P-stacked bilayer of GaSe-type GaTe on the sliding path AbbA/BccB → AbbA/CaaC, sites labeled bottom to top, uppercase for anions and lowercase for cations by optB86b-vdW (remark: the same calculation in r2SCAN+rVV10 missed its lab check; sensitive to the choice of valence shells) => width of a shear domain wall (Frenkel-Kontorova model) 3.79 nm
a bilayer of WSSe (Se-W-S from the bottom) on WSSe (S-W-Se from the bottom) sliding from AbA BcB to AbA CaC stacking, at -2% biaxial strain, sites lettered from the bottom, anions in capitals by DFT (LDA) (remark: the same calculation in r2SCAN+rVV10 missed its lab check) => width of a shear domain wall (Frenkel-Kontorova model) 4.56 nm